Simulation summary

## SrHPO3·H2O (P21/c)
r2SCAN+rVV10 results
bulk modulus K: 45 GPa

## CsLiPaCl6 (P-31c)
r2SCAN+rVV10 results
m*_DOS (electrons): 26 mₑ
N_C (300 K): 3.4e+21 per cm³
spacing of the two lowest conduction bands in the spin channel of the CBM: 0.00 eV
opposite-spin CB edge relative to the overall CB minimum: 0.34 eV
hole density-of-states effective mass: 25 mₑ
effective density of states for holes at T = 300 K: 3.1e+21 per cm³

## Rb2AgAu3I8 (C2/c)
r2SCAN+rVV10 results
m*_h (17° off [101]): 0.46 mₑ
effective mass of holes in the b direction: 4.2 mₑ
m*_h (9° off [10−1]): 4.6 mₑ

## CsCeF5 (P21/c)
r2SCAN meta-GGA results
hole effective mass at 3° from the c axis: 4.9 mₑ
m_h at 3° to the (100) plane normal: 16 mₑ
effective mass of holes in the b direction: 48 mₑ

## ScWMo4 (C2/m)
r2SCAN meta-GGA results
bulk modulus K: 216 GPa

## Tb4PtGa12 (Im-3m)
r2SCAN meta-GGA results
mean Bader charge on terbium atoms: 1.42 e
mean Bader charge on platinum atoms: -1.28 e
mean Bader charge on gallium atoms: -0.37 e

## Cs2Sr2BiSb (P4mm)
r2SCAN+rVV10 results
number of electrons in occupied 5s states per Sb atom: 1.8
occupied Sb 5s band centre relative to the VBM: -7.44 eV
number of electrons in occupied 5p states per Sb atom: 4.9
occupied Sb 5p band centre relative to the VBM: -0.57 eV

## Ba6Pd3O (Cmc21)
HSE06 hybrid DFT results
calculated energy gap: 0.00 eV